At the ωB97M-V/SMD//B3LYP-D4 level, the first intermediate in the aqueous oxidation of the Si-Si bond of SiH2(OH)-Si(SiH3)2GeH3 (a cluster model of SiGe) by H2O2 (3 further explicit waters, etchant at 1 mol/L, multistep oxidation; at this point: adduct) shows a Wiberg bond index of the Si–Si bond to the leaving group of 0.87, an IAO charge on the central Si atom of 0.94 e and an IAO partial charge of the leaving silicon atom of -0.19 e.

According to transition-state theory on HSE06-D3(BJ)//r²SCAN+rVV10, the reaction Ru(tmm)(CO)3 → Ru(tmm)(CO)2* + CO (Ru(tmm)(CO)3 = tricarbonyl(trimethylenemethane)ruthenium) at a full inhibitor layer of aniline (bound by aniline → C6H6N* + H*; 1.4 per nm²), less one molecule per cell, on dried a-SiO$_{2}$ with strained, exposed Si sites and 1.4 free OH/nm² (1.45 nm² slab cell, gas phase at 10 Pa) (remark: not checked against measurements; an unconfirmed saddle; one patch of a glass that a learned potential made; the slab has a lower form; with estimated vibrations) has a lg(r$_{net}$ / s⁻¹) per site, competing pathways excluded, T = 150 °C of -15.3, a lg(r$_{net}$ / s⁻¹) per site, competing pathways excluded, T = 250 °C of -12.6 and a lg(r$_{net}$ / s⁻¹) per site, competing pathways excluded, T = 350 °C of -10.7.

According to HSE06 at r²SCAN's lattice, N replacing O in monoclinic HfO$_{2}$ [P2$_{1}$/c] (charge +4, at a 3-fold site of O, C1 symmetry, local vibrational mode: the highest of 2) (remark: its lab check passed, but had no case like this) has an ω$_{harm}$ of 1189 cm-1.

According to PBEsol ΔSCF on r²SCAN geometries, an N atom (bonded to 4 Ti at 1.98 to 2.19 Å and 1 La at 2.50 Å; bonded to the added La; in the electrode's outer plane) at La on Ti's site (0.5 Å outside the electrode's outer plane) in a stack of O-enriched TiN(001)/monoclinic HfO$_{2}$(010)/TiN(001) heterostructure (O excess of 3.7 nm⁻²) (remark: atoms' shifts narrowly missed their lab check; one small model of the interface) has a N 1s core-electron binding energy (CEBE) from the Fermi level, with one-line calibration to experiment of 396.41 eV, a N 1s binding energy shift with respect to the average peak position within the electrode without the defect of -0.97 eV, a ΔE$_{init}$(N 1s) relative to the mean binding energy inside the electrode of the defect-free cell of -0.91 eV and a total minus initial-state N 1s core-level shift, both measured from the mean line inside the electrode in the defect-free model of -0.06 eV.

At the dielectric-dependent range-separated hybrid r²SCAN level, Fe-for-Hf substitution in a freestanding 1T-phase HfS$_{2}$ monolayer (remark: such values missed their lab check) shows a (+/0) thermodynamic transition level above the valence band edge of 0.36 eV, a donor ionization energy (+/0) of 2.70 eV, a position of the +1/0 defect transition level relative to E$_{vac}$ of -7.14 eV, an acceptor ionization energy (0/-) of 0.98 eV, a (0/-) thermodynamic transition level below the conduction band edge of 2.07 eV and a position of the 0/-1 defect transition level relative to E$_{vac}$ of -6.51 eV.

At the PBEsol level, interstitial H at the 1/2⟨110⟩ 60° dislocation in Ir [Fm$\bar{3}$m] (b = 1/2⟨110⟩, ξ ∥ ⟨110⟩, (111) glide plane, defect repeated periodically every 8.1 Å along the line) shows a shortest bond length of H at the dislocation core of 1.78 Å, a Löwdin Q(H), core site of -0.12 e, a distance r from the core center, most stable site of 5.1 Å and a percentage excess in Voronoi volume at its preferred site in the pristine core of 4.8 %.

According to r²SCAN+rVV10, wurtzite Al$_{0.75}$Sc$_{0.25}$N with Mg on 18.8% of the cation sites and compensating vacancies on 6.25% of the N sites (0 GPa, Al$_{27}$Sc$_{12}$Mg$_{9}$N$_{45}$ quasirandom supercell, single configuration, one polar domain) (remark: this method missed its lab check) has an effective thin-film piezoelectric constant d33,f, clamped in plane, along c of 48.68 pm/V.

At the rev-vdW-DF2 level, an ordered monolayer of the phosphonic acid C6H7O3P (R-PO(OH)2 → RPO3H* + ½ H2, R = phenyl) on W(110) (clean surface) (4.72 molecules/nm², 2 per cell) (remark: this kind of calculation missed its lab check) shows a ML thickness (top atom of uncoated substrate to top atom of film, leaving out H) of 7.3 Å.

At the r²SCAN-D4/SMD//B3LYP-D4 level, the Si-Si bond-breaking attack of HF$_{2}$⁻(aq) on the Si(SiH$_{3}$)(OH)$_{2}$-SiH$_{3}$ cluster model of silicon (extra explicit waters: 3, etchant: 1 M, mechanism: associative) (remark: this method missed its lab check) shows a Gibbs free energy of association of the separated reactants into the reactant complex at 25 °C of 4.8 kJ/mol, a G(TS1) − ΣG(isolated reactants) at 25 °C (Si–F bond formation and 2 H transfers) of 36.9 kJ/mol, a free-energy difference at 25 °C (first intermediate, an adduct, minus separated reactants) of 26.9 kJ/mol, a ΔG$_{TS2}$ (Si-Si breaking, T = 25 °C, relative to the free reactants) of 43.9 kJ/mol, a G(INT2) − G(separated reactants) at 25 °C (bond broken, new group on the center) of 23.8 kJ/mol and a free energy of the product complex with respect to the isolated reactants at 25 °C of -110.1 kJ/mol.

At the r²SCAN+rVV10 level, one Ar atom in hydrogenated amorphous silicon carbide (SiC:H) with 42% H (modelled as Si40C44H60) (remark: not checked against measurements; the glass is a bond-switching model; in some cells the top is approximate, as no saddle converged) shows a median permeation barrier over 5 cells (highest point on the lowest-barrier path through the glass, relative to the free gas) of 2.21 eV, a permeation barrier including zero-point energy, from the gas phase to the top of the easiest path through the glass (median over 5 cells) of 2.24 eV, a 5-cell median of the bottleneck energy on the easiest diffusion path through the glass, relative to the most stable site of 2.04 eV and a ZPE-corrected diffusion barrier (highest point on the lowest-barrier path through the glass, relative to the most stable site, median of 5 cells) of 2.04 eV.

At the ωB97M-V/SMD//B3LYP-D4 level, rupture of the Si–O bond of Si(OSiH$_{3}$)F$_{2}$-OSiH$_{3}$ (a molecular model of SiO$_{2}$) on water attack assisted by 1,2-diaminoethane in aqueous medium (extra explicit waters: 3, etchant: 1 M, mechanism: associative) (remark: this method missed its lab check) shows a ΔE$_{elec}$ of the adduct intermediate Int3 vs. separated reactants of -91.8 kJ/mol, an electronic energy of the fourth transition state (Si–O bond breaking) with respect to the isolated reactants of -60.9 kJ/mol and an electronic energy of the product complex relative to the isolated reactants of -92.5 kJ/mol.

According to HISS, a defect of charge +2 consisting of holes self-trapped as a peroxide in a loosely packed amorphous InGaZnO$_{4}$ network of density 5.53 g/cm³ (remark: a learned potential made the glass; not checked against measurements, and a related check on crystals missed) has a standard deviation σ of the defect transition level between charge states +2 and 0, over sites at the VB top of 0.18 eV and a standard deviation among valence-band-edge sites of the +2/0 charge-state transition level referenced to the valence band maximum of 0.18 eV.

According to B3LYP-D4/C-PCM, the fifth transition state in the aqueous cleavage of the Si-O bond of Si(OH)F2-OSiH3 (a cluster model of SiO2) by H2F3⁻ (3 further explicit waters, etchant at 1 mol/L, associative path; at this point: Si-O breaks and H transfer) has a silicon–oxygen separation along the bond to the leaving group of 2.811 Å and a magnitude of the imaginary vibrational frequency of 53 cm-1.

According to LC-ωPBE-D3(BJ)/SMD//B3LYP-D4, the aqueous cleavage of the Ga-As bond of GaCl2(H2O)-AsH2 (a cluster model of GaAs) by HBr (3 further explicit waters, etchant at 1 mol/L, its parts already together, a path on which the metal first binds the new group) (remark: this method missed its lab check; the metal has fewer neighbors than in many solids, so may react far more easily than its film; the metal may hold too few waters; ωB97M-V's barriers on metals are below measured ones) has a maximum Gibbs energy rise from the reactants or any minimum to a later transition state at 25 °C of 29.8 kJ/mol and a base-10 logarithm of the per-bond Eyring rate in s⁻¹ at 25 °C and a pre-associated etchant concentration of 1 mol L⁻¹ of 7.6.

At the ωB97M-V//ωB97X-D3(BJ) level, the gas-phase dissociation GaMe2(OH2)⁻ (in loosely held pieces) → GaMe(OH2)⁻ (as loosely held pieces) + CH3 (remark: not checked against measurements) shows an energy of dissociation at 0 K of 2.63 eV.

At the r²SCAN+rVV10 level, HF on the unhydroxylated clean wz-ZnO(10$\bar{1}$0) surface (coverage 0.75 per nm², reacted: split into F (on Zn) and H (on O), 1 F-H bond opened) shows a minimum F-Zn distance between adsorbate F and surface Zn of 1.94 Å and a minimum H-O distance between adsorbate H and surface O of 0.96 Å.

According to r²SCAN+rVV10, a neutral Bi atom on Si's site in H-covered Si(001)-2×1 (2.36 nm² cell) has a change in the cell's outward dipole (with Bi in the second atomic layer, from the slab with Bi in the ninth atomic layer) of 0.13 e Å, a change in the cell's outward dipole (with Bi in the third atomic layer (between the dimer rows), from the slab with Bi in the ninth atomic layer) of 0.23 e Å, a change in the cell's outward dipole (with Bi in the third atomic layer (under a dimer row), from the slab with Bi in the ninth atomic layer) of 0.21 e Å, a change in the cell's outward dipole (with Bi in the fourth atomic layer (between the dimer rows), from the slab with Bi in the ninth atomic layer) of 0.23 e Å, a change in the cell's outward dipole (with Bi in the fourth atomic layer (under a dimer row), from the slab with Bi in the ninth atomic layer) of 0.29 e Å and a change in the cell's outward dipole (with Bi in the sixth atomic layer, from the slab with Bi in the ninth atomic layer) of 0.13 e Å.

At the r²SCAN level, interstitial oxygen in amorphous indium gallium oxide (In:Ga = 1:2) (site hosting a peroxide anion at net defect charge 0, cation–O distances 1.83 Å (Ga) and 2.26 Å (In) for one atom, 2.14 and 2.45 Å (both In) for the other) (remark: a learned potential made the glass; not checked against measurements, and a related check on crystals missed; a single hole may be bound too weakly; one site in one model; includes a lasting rearrangement of the glass) shows a (0/-) thermodynamic transition level below the conduction band edge of 1.01 eV, a (-/2-) thermodynamic transition level below the conduction band edge of 1.14 eV, an acceptor ionization energy (0/-) of 0.73 eV and a (-/2-) thermodynamic transition level above the valence band edge of 0.60 eV.

According to r²SCAN, an In atom (with a share of the trapped electrons; neighbours O at 2.09, 2.16 and 2.33 Å; nearest metal Zn at 2.63 Å; 4.2 Å from the defect) at interstitial H (charge -1; as a hydroxyl; nearest metals Ga at 2.2 Å, Zn at 2.2 Å, Ga at 2.5 Å, Zn at 2.6 Å and In at 3.1 Å) in amorphous 4:2:3 indium-gallium-zinc oxide (remark: not checked against measurements; a learned potential made the glass; metals trap two of the electrons, and in HSE06 such forms are almost never as stable as charge +1; includes a lasting rearrangement of the glass; without the cell's charged background, about 0.2 eV higher per unit of positive charge; with the core hole its sign may differ) has an initial-state chemical shift of the In 1s binding energy from its mean in the defect-free film of 0.58 eV and an initial-state In 1s core-level binding energy shift relative to the same atom in the defect-free structure of 0.35 eV.

According to PBEsol, scandium-doped AlN, rocksalt phase, doping level 33.3% of cation sites (fully relaxed Al$_{32}$Sc$_{16}$N$_{48}$ supercell, one special quasi-random structure) (remark: the same calculation in r2SCAN+rVV10 missed its lab check) has a ΔE relative to wurtzite of -19.9 meV per formula unit.

According to optB88-vdW//rev-vdW-DF2, the decomposition of SiCl$_{2}$CH$_{3}$* into CH$_{3}$* + SiCl$_{2}$* on the Si-terminated (021) facet of TiSi$_{2}$ in the C49 structure (cell axes a < c < b) (remark: not checked against measurements) has a reaction energy relative to isolated adsorbed species, without coadsorbate interactions of -0.13 eV.

According to PBEsol on HSE06 geometries, an O vacancy (charge +2; 1.3 Å into the amorphous InGaZnO4 from the interface; nearest its centre are In at 2.1 Å, O at 2.6 Å and O at 2.8 Å) in a stack of amorphous SiO2 on amorphous InGaZnO4 (remark: atoms' shifts narrowly missed their lab check; one small model of the interface; includes a wider rearrangement of the stack; atoms move off their sites) has an initial-state Si 2p core-level shift (CLS) in binding energy due to the defect for a single atom at 3.4 Å from its centre (higher in value of 2 inequivalent sites there) of 0.70 eV and an initial-state In 3d XPS shift produced by the defect at a single atomic site 3.4 Å from its center of 1.28 eV.

According to PBEsol + Boltzmann transport with a constant mean free path, beta-NbPd3 [Pmmn] (r2SCAN structure, axes c < a < b) (remark: not checked against measurements) has a three-axis average of the transverse orbital MR at a field-mean free path product of 100 T nm of 1.7 %, a three-axis average of the transverse orbital MR at a field-mean free path product of 1000 T nm of 53 %, a longitudinal orbital magnetoresistance Δρ/ρ at Bℓ = 100 T nm, averaged over three axes of 0.54 % and a longitudinal orbital magnetoresistance Δρ/ρ at Bℓ = 1000 T nm, averaged over three axes of 9.6 %.

At the PBEsol ΔSCF on r²SCAN geometries level, a pair made of a substitutional Ge impurity and a substitutional Bi impurity in diamond cubic Si [Fd$\bar{3}$m] (charge +1, atom: Bi with 3 Si at 2.62 Å and 1 Ge at 2.66 Å, part of the defect) (remark: such values missed their lab check, which had only other elements; one k-point can split like atoms by about 0.3 eV; the frozen core may make Bi's shifts too large) shows a Bi 4f XPS chemical shift vs. Bi on the Si site (q = +1) of -0.03 eV.